Simulation summary

Task: estimate the DFT (r2SCAN) result for the (001) surface of Fe7Si (I4/mmm) (ending in FeSi over 2 Fe and, on the other side, ending in 2 Fe over 2 Fe and 2 Fe).
Answer: mean surface energy 2.20 J/m² and mean tensile surface stress averaged over directions 2.0 N/m